First-principles data

Calculations on CaY6Mn5O18 [P21] with r2SCAN+U yield a Young's modulus of 182 GPa.
Calculations on W3Ir2ZnC [Fd-3m] with PBEsol yield a magnetic moment of 0.00 μB per atom.
Calculations on SrCaBe(SO4)F4 [I-4m2] with r2SCAN+rVV10 yield a bulk modulus of 80 GPa.
Calculations on Na4CuCl5 [C2/m] with r2SCAN yield a shear modulus of 13 GPa and a Young's modulus of 32 GPa.
Calculations on Sn2NbO4 [P42/m] with r2SCAN yield a magnetic moment of 0.00 μB per atom.
With r2SCAN, we obtain for Ti3N2 [R-3c] a bulk modulus of 241 GPa.
With r2SCAN+rVV10, we obtain for MoN2 [Fd-3m] a theoretical least direct gap of 0.39 eV.
With r2SCAN+rVV10, we obtain for AgNbO3 [R-3] a formation energy of -2.11 eV per atom.
With r2SCAN, we obtain for Hf16Ni31HgAl16 [Cm] a magnetic moment of 0.00 μB per atom.
Calculations on Mg12Hf11CrB47C [Cm] with r2SCAN yield a shear modulus of 156 GPa and a Young's modulus of 366 GPa.
Calculations on Bi2HgO4 [C2/m] with r2SCAN+rVV10 yield a density of 8.82 g/cm³, an energy above competing phases of 53 meV/atom and a cohesive energy of 3.50 eV/atom.
With r2SCAN, we obtain for Pb4Al2O7 [P-3] a holes' distance to the next band at their edge of 0.87 eV.